First-principles data

Sr2SnS4 [Ama2] / r2SCAN, static, by perturbation theory / powder d_eff in the static limit: 10.09 pm/V / static-limit second-order nonlinear coefficient d for identical polarisations at the optimum orientation: 15.83 pm/V
KCd(NO₂)₃ [R3] / r2SCAN, static, by perturbation theory / powder d_eff in the static limit: 4.96 pm/V / static-limit second-order nonlinear coefficient d for identical polarisations at the optimum orientation: 7.64 pm/V
KAu(IO₃)₄ [P1] / r2SCAN, static, by perturbation theory / powder d_eff in the static limit: 8.65 pm/V / static-limit second-order nonlinear coefficient d for identical polarisations at the optimum orientation: 17.27 pm/V
Sn(TeO3)2 [P21] / r2SCAN, static, by perturbation theory / powder d_eff in the static limit: 5.80 pm/V / static-limit second-order nonlinear coefficient d for identical polarisations at the optimum orientation: 7.31 pm/V
KCdAs₃O₆ [P3c1] / r2SCAN, static, by perturbation theory / powder d_eff in the static limit: 11.19 pm/V / static-limit second-order nonlinear coefficient d for identical polarisations at the optimum orientation: 15.93 pm/V
HBO2 [R3] / PBEsol, static, by perturbation theory / powder d_eff in the static limit: 1.26 pm/V / largest static nonlinear optical coefficient d for parallel polarisations: 1.81 pm/V
Rb₂PtH₃At₃ [P31m] / r2SCAN, static, by perturbation theory / powder d_eff in the static limit: 8.99 pm/V / static-limit second-order nonlinear coefficient d for identical polarisations at the optimum orientation: 18.07 pm/V